Hf₂PtNiSn₂(112̄0) [No. 160], 4.4 Å slab / PET-OMat-S (machine-learned potential) / surface energy: 1.6 J/m²
NbMo₂ [No. 69] / PBEsol / density of states within about 0.4 eV of the Fermi level: 0.577 states/eV per atom
NbCo2Al [P4/mmm], neutral Al-on-Nb antisite, 32-atom cell, from the pure elements / PET-OMat-S (machine-learned potential) / defect formation energy: -0.3 eV
Pb₂SnBr₂I₄ [No. 156], neutral I-on-Br antisite defect (next to 3 Sn), 36-atom supercell / PBE+D3(BJ) / mean outward shift of the defect site's first shell of neighbours: 0.077 Å / largest shift of a host atom: 0.120 Å